First-principles data

Within r²SCAN+D3(BJ), tetragonal Ag2GaBS4 (I-4) is found to have a mean electron mass of 0.22 m_e.
tetragonal CsSr2Nb3O10 (P4/mmm) was studied in HSE06, where its theoretical smallest direct gap equals 3.346 eV.
stannite Cu2ZnGeTe4 (-1.5% uniaxial strain along [110]) was studied in HSE06, where its theoretical band gap equals 0.41 eV.
Within rev-vdW-DF2, AlB (R-3m) is found to have a density of states within about 0.2 eV of the Fermi level of 0.196 states/eV per atom and a mean Fermi velocity of 12.99 10⁵ m/s.
tetragonal Nb3Cu2 (I4/mmm) was studied in PBEsol, where its resistivity times mean free path, ρλ (along c) equals 13.95 10⁻¹⁶ Ω m², its Poisson's ratio (Hill average) equals 0.342, its longitudinal speed of sound in a polycrystal equals 5.443 km/s, its transverse speed of sound in a polycrystal equals 2.668 km/s and its elastic Debye temperature equals 359.3 K.
tetragonal RbNaMg2P2 (P4mm) was studied in r²SCAN+D4 (remark: without LO-TO splitting), where its top optical phonon equals 356 cm-1.
Within HSE06, tetragonal LaPtSn3 (I4mm) is found to have a lowest optical phonon at the zone centre (negative if imaginary) of 51.41 cm⁻¹.
Within rev-vdW-DF2, monoclinic Sr2ThAg2S5 (C2/m) is found to have a hole mass (harmonic mean over directions) of 0.766 m_e.
delta′-NbN (P63/mmc) (at 10 GPa) was studied in mBEEF, where its density of states within about 0.2 eV of the Fermi level equals 0.179 states/eV per atom and its mean Fermi velocity equals 4.881 10⁵ m/s.
Cs2KInBrCl3 (Pm) was studied in r2SCAN, where its energy of formation equals -1.86 eV/atom.
NiAu3 (P4/mmm) was studied in r2SCAN, where its energy of formation equals 0.06 eV/atom.
Within PBEsol, monoclinic Cs2Rb2TlBr5 (C2) is found to have a bulk modulus of 13 GPa.